| compound | case | functional | remark | lower-bound log₁₀ uptake-rate ratio, TiSi₂(001)/HfO₂, at 150 °C | lower-bound log₁₀ uptake-rate ratio, TiSi₂(001)/HfO₂, at 250 °C | upper bound of the log10 uptake-rate ratio of TiSi₂(001) to HfO₂ at 150 °C | upper bound of the log10 uptake-rate ratio of TiSi₂(001) to HfO₂ at 250 °C |
|---|---|---|---|---|---|---|---|
| clean (001) surface of C54-phase TiSi₂ compared with an amorphous HfO₂ surface bearing 6.7 OH/nm² | initial uptake of tetrakis(dimethylamido)hafnium after the inhibitor butanethiol (100 Pa; a full layer wherever it stays), precursor pressure of 10 Pa | transition-state theory on r2SCAN+rVV10 (no better than guessing on published processes) | this method missed its lab check on sticking probabilities; first steps on ideal surfaces, not a film's selectivity; one patch of a glass that a learned potential made; the limits are for a further step that takes 1 s or no time; the slab has a lower form; this approach missed its lab check on selectivity; uptake on HfO2 may be too low; uptake on TiSi2(001) is rough | -44.3 | -38.0 | -40.0 | -32.3 |